Computed values

formula  space group  case  functional  remark  result  experiment
C14 MgCo$_{2}$  -  -  DFT-r2SCAN  -  density 5.97 g/cm^3; energy relative to competing phases 24 meV atom⁻¹; atomisation energy per atom 3.70 eV/atom; DOS(E$_{F}$) 0.78 per eV per atom  -
chalcopyrite zinc germanium phosphide  I$\bar{4}$2d, #122  -  Boltzmann equation in the hybrid HSE06  -  proportion of lattice thermal conductivity due to interband phonon tunnelling at 300 K (Boltzmann transport, HSE06) 0.45 %; max-to-min anisotropy ratio of the phonon thermal conductivity at 300 K from HSE06 BTE calculations 1.04; min. principal κ$_{L}$ (300 K, BTE, HSE06) 40.29 W m⁻¹ K⁻¹; average fractional linewidth Γ/ω at T = 300 K from the HSE06 phonon BTE 0.73 %; HSE06 lattice thermal conductivity κ$_{lat}$ at 300 K, averaged over x, y and z 40.89 W m⁻¹ K⁻¹  thermal conductivity = 0.35 W/(cm K) (chalcopyrite, single crystal)
Y9U5O28  P-1  (201) surface  DFT-r2SCAN  -  surface energy σ 0.89 J m-2  -
monoclinic Ca$_{2}$V$_{3}$O$_{8}$  C2/m, #12  temperature: 300  DFT-HSE06  -  fractional four-phonon scattering rate Γ$_{4}$/Γ$_{tot}$ of heat-carrying phonons at 300 K from the HSE06 Boltzmann transport equation (BTE) 5.6 %; phonon mean free path at 50% cumulative lattice thermal conductivity at 300 K (BTE, HSE06) 26.7 nm  -
cubic ErTl  Pm$\bar{3}$m, #221  -  DFT-r2SCAN  -  ΔE$_{f}$ -0.41 eV/atom  -
Sc2PdAl  P4/mmm  -  r2SCAN, from the Fermi surface  -  average unscreened plasma frequency 4.08 eV  -
MgNi2O4  I41/amd  -  Boltzmann equation in r2SCAN+U  without scattering by spins  ratio of maximum to minimum directional lattice thermal conductivity at 300 K from the Boltzmann transport equation with r2SCAN+U 1.29; lowest directional κ$_{L}$ at 300 K (r2SCAN+U, phonon BTE) 18.67 W m⁻¹ K⁻¹; average lattice thermal conductivity at 300 K (r2SCAN+U) 22.3 W m⁻¹ K⁻¹  -
kesterite Ag$_{2}$ZnSnTe$_{4}$  -  -  HSE06, with r2SCAN's spin-orbit correction  -  calculated photodiode E$_{g}$ 0.72 eV  -
orthorhombic V$_{6}$Mo$_{5}$Fe  Immm, #71  -  r2SCAN, from the optical spectrum  -  ω$_{p}$,intra 5.95 eV  -
monoclinic RePO$_{5}$(010)  C2/c, #15  -  DFT-r2SCAN  -  surface energy σ 0.81 J m-2  -
In2Ge2O7  Fd-3m  -  HSE06 with spin-orbit coupling, on the junction's k-mesh  -  calculated E$_{g}$ of the junction material (with SOC) 3.09 eV  -
orthorhombic ScInSe$_{3}$  Cmc2$_{1}$, #36  -  r2SCAN+rVV10  -  K$_{0}$ 34 GPa  -
tetragonal Ga$_{2}$SiTe  I$\bar{4}$2d, #122  -  DFT-r2SCAN  -  r2SCAN phonon thermal conductivity in the a direction at 300 K from Boltzmann transport theory 12.23 W m⁻¹ K⁻¹; κ$_{ph}$(300 K) parallel to b from the Peierls–Boltzmann equation at the r²SCAN level 12.23 W m⁻¹ K⁻¹; lattice thermal conductivity κ$_{L}$ in the c direction at 300 K from the phonon BTE with the r2SCAN functional 10.89 W m⁻¹ K⁻¹; phonon mean free path at 50% cumulative lattice thermal conductivity at 300 K (BTE, r2SCAN) 151.3 nm; κ$_{L}$ (avg., isotopically pure, 300 K, r2SCAN-BTE) 12.17 W m⁻¹ K⁻¹; 4ph scattering rate Γ$_{4ph}$ normalised by the total rate for heat-carrying modes at 300 K (BTE with r2SCAN force constants) 9.7 %  -
triclinic Sr$_{5}$Mo$_{2}$N$_{7}$  P$\bar{1}$, #2  -  DFT-r2SCAN  -  total (electronic + ionic) dielectric constant 14.4  -
triclinic Na$_{4}$Fe(P$_{3}$O$_{9}$)$_{2}$·2H$_{2}$O  P$\bar{1}$, #2  -  r2SCAN+U  -  average volume per atom 12.7 Å^3/atom  -
Li5Fe3Sb2O10  P1  -  r2SCAN+U  -  density 4.88 g/cm^3; energy relative to competing phases 87 meV atom⁻¹  -
rhombohedral ZnAlAsSe(11$\bar{2}$0)  R3m, #160  -  r2SCAN+rVV10  -  surface energy σ 0.77 J m-2  -
orthorhombic Ta$_{6}$Mo$_{5}$Ir  Immm, #71  -  the Boltzmann equation for a metal (r2SCAN, scaled by Ziman's formula, with PBEsol's spin-orbit correction)  -  phonon-limited resistivity at 77 K from the Ziman formula (r2SCAN, including any spin-orbit correction) 1.33 μΩ·cm  -
hexagonal Ti$_{2}$SiN(10$\bar{1}$2)  P6$_{3}$/mmc, #194  -  DFT-r2SCAN  -  surface energy σ 2.14 J m-2  -
tetragonal Pt$_{5}$ZnAs  P4/mmm, #123  -  G0W0@r2SCAN  -  τ$_{e}$ at 2 eV (G₀W₀) 10.9 fs; inelastic mean free path (IMFP) of 2 eV electrons from G₀W₀ 9.1 nm; inelastic mean free path (IMFP) of 5 eV electrons from G₀W₀ 2.57 nm; G0W0 hole lifetime at 2 eV 4.9 fs; inelastic mean free path (IMFP) of 2 eV holes from G₀W₀ 1.3 nm  -
monoclinic Ca$_{4}$MnO$_{5}$  C2/m, #12  temperature: 300  DFT-HSE06  -  fractional four-phonon scattering rate Γ$_{4}$/Γ$_{tot}$ of heat-carrying phonons at 300 K from the HSE06 Boltzmann transport equation (BTE) 19.1 %; phonon mean free path at 50% cumulative lattice thermal conductivity at 300 K (BTE, HSE06) 14.5 nm  -
trigonal tantalum hemicarbide(21$\bar{3}$1)  P$\bar{3}$1m, #162  -  DFT-r2SCAN  -  surface energy σ 3.31 J m-2  -
triclinic Na$_{5}$P$_{3}$O$_{10}$·6H$_{2}$O  P$\bar{1}$, #2  -  DFT-HSE06  -  calculated min. direct gap 6.45 eV  -
Mg3V2O8  Cmce  -  phonons at Γ and the response to a field (r2SCAN)  -  ε$_{static}$ as supplied to AMSET 9.0; effective polar phonon energy 78 meV  -
monoclinic Al$_{4}$TiO$_{8}$  C2/m, #12  -  Boltzmann equation in r2SCAN  -  fraction of the phonon thermal conductivity carried by interband tunneling at 300 K (r2SCAN BTE) 3.59 %; lattice thermal conductivity anisotropy κ$_{max}$/κ$_{min}$ at 300 K (r2SCAN) 2.84; r2SCAN phonon thermal conductivity κ$_{ph}$ in the direction of poorest heat conduction at 300 K 10.75 W m⁻¹ K⁻¹; average frequency-normalised phonon broadening at 300 K at the r2SCAN level 1.4 %; lattice thermal conductivity (κ$_{xx}$ + κ$_{yy}$ + κ$_{zz}$)/3 at 300 K (r2SCAN, BTE) 18.78 W m⁻¹ K⁻¹  -
orthorhombic HfBi  Cmcm, #63  -  DFT-r2SCAN  -  modulus of rigidity 54 GPa; Young's modulus (Y) 136 GPa  -
trigonal MgNiTe$_{2}$  P$\bar{3}$m1, #164  -  DFT-r2SCAN  -  average volume per atom 23.1 Å^3/atom  -
orthorhombic BaInAs  Pnma, #62  -  r2SCAN+rVV10  -  calculated energy gap 0.00 eV  -
AgAlTe2  I-42d  -  Boltzmann equation in r2SCAN  -  fraction of the phonon thermal conductivity carried by interband tunneling at 300 K (r2SCAN BTE) 5.00 %; lattice thermal conductivity anisotropy ratio κ$_{max}$/κ$_{min}$ at 300 K (BTE, r2SCAN) 1.05; r2SCAN phonon thermal conductivity κ$_{ph}$ in the direction of poorest heat conduction at 300 K 2.00 W m⁻¹ K⁻¹; r2SCAN Boltzmann-equation mean phonon linewidth relative to frequency at 300 K 2.60 %; lattice thermal conductivity (κ$_{xx}$ + κ$_{yy}$ + κ$_{zz}$)/3 at 300 K (r2SCAN, BTE) 1.64 W m⁻¹ K⁻¹  -
orthorhombic La$_{3}$As$_{2}$Cl  Immm, #71  -  isotropic Eliashberg theory in r2SCAN  -  r2SCAN superconducting transition temperature from isotropic Eliashberg theory including any spin-orbit correction 0.0 K  -
tetragonal Cd$_{5}$Te$_{4}$S  I$\bar{4}$, #82  temperature: 600, bands: hse06, carriers: electrons, doping: 19  perturbation theory (r2SCAN)  -  high-frequency dielectric constant used as input to AMSET 7.2  -
MoCoB  Pnma  (210) surface, no spin  DFT-r2SCAN  -  surface energy σ 3.26 J m-2  -